DFT results

When Si: silicon with 1 C, 1 O and 1 H added, in charge state −1, structure aa8f55 is calculated with PBEsol, the E − E$_{start}$ is -0.47 eV.